First-principles data

[r2SCAN+rVV10] Pm-3m NiAl(110) on I-42d MgGeP2(101) (remark: this method failed a lab check: work of separation): work of separation = 1.50 J/m²
[r2SCAN+rVV10] Ru(0001)/ZrO2(100) (polar orthorhombic hafnia structure) (remark: this method failed a lab check: a work of adhesion's change between two substrates): work of separation = 1.82 J/m², work of adhesion (at most twice the metal's surface energy) = 1.82 J/m², contact angle = 116 degrees
[r2SCAN+rVV10] rhombohedral CaCN2(01-12) covered by fluorite CaF2(110): work of separation = 1.15 J/m², shortest distance across = 2.42 Å, interface dipole = -1.31 eV
[r2SCAN+rVV10] monoclinic Nb2O5(100) covered by cubic LiBr(110): work of separation = 0.51 J/m², shortest distance across = 1.91 Å, interface dipole = 0.59 eV